DFT results

[DFT-r2SCAN] N4 Nb1 Ti1 V2 [P4/mmm], at the lattice parameters of ZrNbV2N4: density of states within about 0.2 eV of the Fermi energy = 0.554 states/eV per atom, spin polarization around the Fermi energy = 33.16 %, maximum local spin moment = 1.838 μ_B
[DFT-r2SCAN] Ir1 La2 Os1 Si4 [Amm2]: E_form = -0.90 eV atom⁻¹